Computed values

1. Ga2Ag10Sr (Fmmm): DFT (r2SCAN) heat of formation -0.1 eV/atom
2. La4Sb2AsS (P2/m): r²SCAN+rVV10 heat of formation -1.8 eV/atom
3. Pd14TaSc (P4/mmm): DFT (r2SCAN) heat of formation -0.4 eV/atom
4. Cs3Pm2DySe6 (C2/m): r²SCAN+rVV10 heat of formation -2.0 eV/atom
5. Sn4La3Ca3 (Amm2): DFT (r2SCAN) heat of formation -0.8 eV/atom
6. MnScF5 (C2/c): r²SCAN+U heat of formation -3.7 eV/atom
7. AuAg2Ba6 (P2_1/c): DFT (r2SCAN) heat of formation -0.3 eV/atom
8. AlCu (P2_13): DFT (r2SCAN) heat of formation -0.2 eV/atom [experiment: AlCu (C2/m): formation enthalpy = -9.8 kcal/mol (298 K)]